Calculations on Sn2PuF8 [C2/m] with r2SCAN+rVV10 shifted to the HSE06 gap yield a calculated absorption edge offset above E_g of 0.15 eV, a threshold energy for direct absorption of 10 per micrometer of 2.89 eV, a coefficient of direct absorption for 589 nm light of 0.39 per μm and a theoretical maximum power conversion efficiency of a 0.5 μm thick solar cell from direct absorption of 18.4 %.

Calculations on Fe2YBr8 [Cm] with r2SCAN+U+rVV10 shifted to the HSE06 gap yield a calculated absorption edge offset above E_g of 0.05 eV, a threshold energy for direct absorption of 10 per micrometer of 2.87 eV, a coefficient of direct absorption for 589 nm light of 4.0 per μm and a theoretical maximum power conversion efficiency of a 0.5 μm thick solar cell from direct absorption of 25.2 %.

Calculations on BiK4H [Cmcm] with r2SCAN shifted to the HSE06 gap + spin-orbit coupling yield a calculated absorption edge offset above E_g of 0.04 eV, a threshold energy for direct absorption of 10 per micrometer of 1.45 eV, a coefficient of direct absorption for 589 nm light of 28 per μm and a theoretical maximum power conversion efficiency of a 0.5 μm thick solar cell from direct absorption of 32.1 %.

Calculations on AuBaLiSe2 [Cmme] with r2SCAN+rVV10 shifted to the HSE06 gap yield a calculated absorption edge offset above E_g of 0.26 eV, a threshold energy for direct absorption of 10 per micrometer of 3.05 eV, a coefficient of direct absorption for 589 nm light of 1.9 per μm and a theoretical maximum power conversion efficiency of a 0.5 μm thick solar cell from direct absorption of 18.9 %.